a shorted capacitor of polar (Pca21) Hf0.5Zr0.5O2 (001) between Mo(110) electrodes, 8 cation planes thick, ordered alloy, bcc Mo strained to fit the film, abrupt single-domain model, polarization counted from cubic fluorite, with Hf in place of all the outermost cations at its top interface, polarized away from the top interface
functional: LDA on r2SCAN+rVV10 geometries
remark: the same calculation in HSE06 missed its lab check
n-type Schottky barrier with polarisation pointing away from the interface: 1.24 eV
Schottky barrier for electrons ΦBn (P toward the contact): 1.33 eV
depth of the valence-band maximum below the electrode Fermi level (P away from the interface): 2.74 eV
hole SBH at the interface on the head side of the polarization vector: 2.65 eV

Hf0.75Zr0.25O2:Ba (Pca2₁, 3.12% cation-site substitution, 1.56% of O sites vacant for charge balance), stress-free, one Hf23Zr8BaO63 SQS, homogeneous ferroelectric reversal along the tetragonal-mediated path
functional: PBEsol
remark: not checked against measurements
polarisation switching barrier: 69.7 meV per formula unit
energy of the switched state referenced to the as-built state, dopants staying on the same sites: 45.7 meV per formula unit
c-axis spontaneous polarization, half the polarization change on switching: 49.1 μC/cm²

third transition state in the aqueous cleavage of the Si-N bond of Si(OH)F2-NHSiH3 (a cluster model of silicon nitride) by HO2⁻ (keeping its O-O bond), 3 further explicit waters, etchant at 1 mol/L, associative path; at this point: H transfer
functional: B3LYP-D4/C-PCM
Si-N bond distance (bond to the leaving group): 2.036 angstrom
absolute value of the imaginary frequency: 644 cm-1

titanium tantalum nitride (TiTaN2) [No. 141], diffusion of interstitial vanadium, ordered alloy
functional: optB86b-vdW on r2SCAN geometries
remark: not checked against measurements
migration barrier in all three dimensions: 0.81 eV
formation energy of the highest transition state for V migration, referenced to bulk V: 7.19 eV